DFT results

1. NbVMoRu in P4mm: r2SCAN closest V–Mo contact distance 2.63 Å, closest V–Ru contact distance 2.69 Å, closest Nb–Ru contact distance 2.72 Å
2. TiNbCu<sub>2</sub>Si<sub>4</sub> in #99: r2SCAN closest Cu–Si contact distance 2.39 Å, Si–Si nearest-neighbor distance 2.52 Å, closest Ti–Si contact distance 2.61 Å, closest Nb–Si contact distance 2.65 Å
3. FeNpO<sub>4</sub> in #14: r²SCAN+U closest Np–O contact distance 1.95 Å, closest Fe–O contact distance 2.04 Å
4. Fe<sub>4</sub>CuZn<sub>4</sub> in #139: r2SCAN Fe–Fe nearest-neighbor distance 2.46 Å, closest Cu–Zn contact distance 2.53 Å
5. nickel digermanide in #225: r2SCAN closest Ni–Ge contact distance 2.46 Å
6. YPd<sub>15</sub>Sn<sub>4</sub> in #123: r2SCAN closest Pd–Sn contact distance 2.81 Å, closest Y–Pd contact distance 2.85 Å
7. KAuIn<sub>3</sub> in #107: r2SCAN closest Au–In contact distance 2.72 Å, closest K–In contact distance 3.63 Å
8. Sr2LaCu3O6 in P4/mmm: r2SCAN closest Cu–O contact distance 1.79 Å, closest La–O contact distance 2.51 Å, closest Sr–O contact distance 2.74 Å
9. Cs<sub>2</sub>N<sub>2</sub>Te in #166: r²SCAN+rVV10 N–N nearest-neighbor distance 1.10 Å, closest Cs–N contact distance 3.36 Å, closest Cs–Te contact distance 3.82 Å
10. Ca2Pt3ZnSi4 in P-4m2: r2SCAN closest Pt–Si contact distance 2.40 Å, closest Zn–Si contact distance 2.50 Å, closest Ca–Si contact distance 3.15 Å
11. Ca<sub>2</sub>PdPt<sub>4</sub>Si<sub>3</sub> in #115: r2SCAN closest Pt–Si contact distance 2.30 Å, closest Pd–Pt contact distance 2.61 Å, closest Ca–Pt contact distance 3.04 Å
12. Sc<sub>5</sub>ZrSb<sub>6</sub> in #12: r²SCAN+rVV10 closest Sc–Sb contact distance 2.92 Å, closest Zr–Sb contact distance 2.92 Å
13. HgPu<sub>2</sub>F<sub>7</sub> in #65: r2SCAN closest Pu–F contact distance 2.24 Å, closest Hg–F contact distance 3.27 Å
14. Fr4K2BiSb in P-6m2: r²SCAN+rVV10 closest K–Bi contact distance 3.62 Å, closest K–Sb contact distance 3.62 Å, Fr–Fr nearest-neighbor distance 4.04 Å, closest Fr–Sb contact distance 4.11 Å
15. Sr3LaSe4 in Cmmm: r²SCAN+rVV10 closest La–Se contact distance 3.06 Å, closest Sr–Se contact distance 3.09 Å
16. MnPd<sub>8</sub>Bi<sub>2</sub> in #71: r2SCAN Pd–Pd nearest-neighbor distance 2.74 Å, closest Mn–Pd contact distance 2.77 Å, closest Pd–Bi contact distance 2.78 Å
17. Sr2YNpO6 in P21/c: r²SCAN+U closest Np–O contact distance 2.14 Å, closest Y–O contact distance 2.26 Å, closest Sr–O contact distance 2.49 Å
18. Mg<sub>5</sub>Al<sub>2</sub>Sb<sub>6</sub> in #55: r²SCAN+rVV10 closest Al–Sb contact distance 2.66 Å, closest Mg–Sb contact distance 2.85 Å
19. Ba2ZrW2N6 in R-3m: r2SCAN closest W–N contact distance 1.82 Å, closest Zr–N contact distance 2.20 Å, closest Ba–N contact distance 3.13 Å
20. CaIn<sub>15</sub>Sn<sub>4</sub> in #123: r2SCAN closest In–Sn contact distance 3.16 Å, In–In nearest-neighbor distance 3.26 Å, closest Ca–In contact distance 3.33 Å
21. VMn5Ru6 in Cmmm: r2SCAN closest V–Ru contact distance 2.57 Å, closest Mn–Ru contact distance 2.58 Å
22. Cr4Ga2CN in P-3m1: r2SCAN closest Cr–C contact distance 2.02 Å, closest Cr–N contact distance 2.03 Å, closest Cr–Ga contact distance 2.65 Å
23. Pa<sub>2</sub>O<sub>5</sub>H<sub>2</sub> in #65: r2SCAN H–H nearest-neighbor distance 0.74 Å, closest Pa–O contact distance 2.10 Å
24. Ti<sub>2</sub>Pd<sub>8</sub>Sb in #12: r2SCAN closest Ti–Pd contact distance 2.61 Å, closest Pd–Sb contact distance 2.71 Å
25. MoPd<sub>8</sub> in #139: r2SCAN Pd–Pd nearest-neighbor distance 2.68 Å, closest Mo–Pd contact distance 2.71 Å
26. C4H2O4 in P21/m: r²SCAN+rVV10 closest H–O contact distance 1.05 Å, closest C–O contact distance 1.23 Å
27. Ni<sub>2</sub>HfSi in #194: r2SCAN closest Ni–Si contact distance 2.36 Å, closest Ni–Hf contact distance 2.64 Å
28. Gd<sub>6</sub>ZnSi<sub>2</sub>S<sub>14</sub> in #143: r2SCAN closest Si–S contact distance 2.09 Å, closest Zn–S contact distance 2.51 Å, closest Gd–S contact distance 2.76 Å
29. NH5FeP3O10 in C2/c: r²SCAN+U closest N–H contact distance 1.02 Å, closest H–O contact distance 1.19 Å, closest P–O contact distance 1.50 Å, closest Fe–O contact distance 1.99 Å
30. C<sub>12</sub>H<sub>14</sub>Cl<sub>2</sub>N<sub>2</sub>Pd in #2: r²SCAN+rVV10 closest H–C contact distance 1.08 Å, closest N–C contact distance 1.34 Å, C–C nearest-neighbor distance 1.38 Å, closest N–Pd contact distance 2.02 Å, closest Pd–Cl contact distance 2.31 Å
31. Ba2PoF8 in Imm2: r2SCAN closest Po–F contact distance 2.12 Å, closest Ba–F contact distance 2.63 Å
32. Sr2CuFeO6 in P4/mmm: r²SCAN+U closest Fe–O contact distance 1.90 Å, closest Cu–O contact distance 1.92 Å, closest Sr–O contact distance 2.67 Å